Calculated properties

At the r2SCAN meta-GGA level, HgCdTe2 (Cm) shows a calculated E_gap of 0.29 eV. According to r2SCAN meta-GGA, LaYPd2 (Amm2, #38) has a cell volume per atom of 23.9 Å^3/atom. At the MACE-MPA-0 (machine-learned potential) level, TiTaCr4 (F-43m, #216) shows a cell volume per atom of 13.7 Å^3/atom. At the DFT (PBEsol) level, BeMg3Te4 (Cm) shows a ⟨ε∞⟩ of 6.154 and a direction-averaged n(0) of 2.481.